Simulation summary

Task: estimate the DFT (r2SCAN) result for a Ga atom (with a share of the trapped electrons; neighbours O at 1.83, 1.89 and 1.90 Å; nearest metal Ga at 2.47 Å; 1.27 Å from the defect) at an O vacancy with one H 3.5 Å away (charge -1; as H on metal; the missing O was bonded to 2 Ga and 1 Zn; the metals nearest to the vacant site are Ga at 1.3 Å, Ga at 1.8 Å, Zn at 2.1 Å, Ga at 3.2 Å and Ga at 3.5 Å) in amorphous GaZnO_x (Ga/Zn = 2/1) (remark: such values missed their lab check; a learned potential made the glass; metals trap two of the electrons).
Answer: quadrupole interaction constant C_Q of the ⁷¹Ga nucleus 18.5 MHz and EFG tensor asymmetry 0.27

Q: What does LAK on r²SCAN geometries give for a Ga atom (bonded to 4 O; 3.64 Å from the defect) at an O vacancy holding one H (charge +1; as H on metal; the missing O was bonded to 3 Ga; nearest metals Ga at 1.8 Å, Ga at 1.9 Å, Ga at 2.2 Å, Ga at 3.6 Å and Ga at 3.8 Å) in amorphous InGaO_x (In/Ga = 1/5) (remark: such values missed their lab check; a learned potential made the glass)?
A: The quadrupole interaction constant C_Q of the ⁷¹Ga nucleus is -20.2 MHz.

Task: estimate the LAK on r²SCAN geometries result for a Ga atom (bonded to 4 O; 2.63 Å from the defect) at an O vacancy with one H 3.0 Å away (charge -1; as H on metal; the missing O was bonded to 3 Ga; the metals nearest to the vacant site are Ga at 1.5 Å, Ga at 1.8 Å, Ga at 2.3 Å, Ga at 3.2 Å and Ga at 3.5 Å) in amorphous Ga2O3 (remark: such values missed their lab check; a learned potential made the glass; metals trap two of the electrons).
Answer: quadrupole interaction constant C_Q of the ⁷¹Ga nucleus -18.1 MHz

Q: What does LAK on r²SCAN geometries give for a Ga atom (bonded to 4 O; 2.87 Å from the defect) at interstitial H (charge -1; as a hydroxyl; nearest metals Ga at 2.4 Å, In at 2.8 Å, Ga at 2.9 Å, Ga at 3.1 Å and Ga at 3.4 Å) in amorphous InGaO_x (In/Ga = 1/2) (remark: such values missed their lab check; a learned potential made the glass; metals trap two of the electrons, and in HSE06 such forms are almost never as stable as charge +1)?
A: The quadrupole interaction constant C_Q of the ⁷¹Ga nucleus is -21.4 MHz.

Task: estimate the LAK on r²SCAN geometries result for a Ga atom (bonded to 4 O at 1.83 to 1.88 Å) in amorphous multicomponent oxide with In, Ga and Zn cations in a mole ratio of 1:4:1 (quenched structure 3, no defects) (remark: such values missed their lab check; a learned potential made the glass).
Answer: quadrupole interaction constant C_Q of the ⁷¹Ga nucleus 26.7 MHz

Task: estimate the DFT (r2SCAN) result for a Ga atom (bonded to 4 O; 2.58 Å from the defect) at interstitial H (charge +1; as a hydroxyl; nearest metals Ga at 2.3 Å, Ga at 2.4 Å, Ga at 2.6 Å, Zn at 2.6 Å and Ga at 3.1 Å) in amorphous GaZnO_x (Ga/Zn = 5/1) (remark: such values missed their lab check; a learned potential made the glass).
Answer: quadrupole interaction constant C_Q of the ⁷¹Ga nucleus 14.1 MHz and EFG tensor asymmetry 0.48

Q: What does r²SCAN with semicore states give for a Ga atom (bonded to 4 O at 1.82 to 1.89 Å) (the lower in coupling of 2 such) in amorphous In-Ga-Zn oxide (In:Ga:Zn = 2:3:1) (defect-free, quenched sample 7) (remark: such values missed their lab check; a learned potential made the glass)?
A: The quadrupole interaction constant C_Q of the ⁷¹Ga nucleus is 16.5 MHz.

Task: estimate the r²SCAN with semicore states result for a Ga atom (bonded to 4 O at 1.83 to 1.89 Å) in amorphous In-Ga-Zn oxide (In:Ga:Zn = 3:2:1) (defect-free, quenched sample 3) (remark: such values missed their lab check; a learned potential made the glass).
Answer: quadrupole interaction constant C_Q of the ⁷¹Ga nucleus -18.6 MHz